Simulation summary

HSE06 gives orthorhombic YNb4N6 (Cmcm, orthorhombic) a calculated energy gap of 0.00 eV. HSE06 gives monoclinic MnZrSe3 (P2_1/m, monoclinic) a calculated energy gap of 0.85 eV. HSE06 gives monoclinic TlCrSnTe4 (Pm, monoclinic) a calculated energy gap of 0.00 eV. HSE06 predicts that monoclinic BaAgInTe3 (P2_1/m, monoclinic) has a calculated energy gap of 1.02 eV. r²SCAN predicts that Ba3PuTi2O9 (P-3m1) has a calculated energy gap of 1.22 eV. r²SCAN predicts that hexagonal Ba4Zn3Ge5 (P-6m2, hexagonal) has a calculated energy gap of 0.00 eV. HSE06 gives monoclinic V3Se4 (C2/m, monoclinic) a calculated energy gap of 0.48 eV. HSE06 gives Ba2NF (R-3m) a calculated energy gap of 1.91 eV. HSE06 predicts that hexagonal BaCrS3 (P6_3/mmc, hexagonal) has a calculated energy gap of 0.00 eV. HSE06 predicts that NaFe(SeO4)2 (C2/m) has a calculated energy gap of 3.62 eV. r2SCAN+U predicts that monoclinic Ac2CuCoO6 (C2/m, monoclinic) has a calculated energy gap of 0.25 eV. HSE06 gives monoclinic Na2AuGa3 (Cm, monoclinic) a calculated energy gap of 0.00 eV. r²SCAN predicts that monoclinic barium carbonate (C2/m, monoclinic) has a calculated energy gap of 4.79 eV. HSE06 gives tetragonal AgGaAt4 (I-4, tetragonal) a calculated energy gap of 2.27 eV. HSE06 gives rhombohedral perovskite lanthanum gallate a calculated energy gap of 5.47 eV. In experiments on LaGaO3 (orthorhombic perovskite, Pnma), the band gap is 4.4 eV. HSE06 predicts that monoclinic K3BaCu7S6 (C2/m, monoclinic) has a calculated energy gap of 1.15 eV.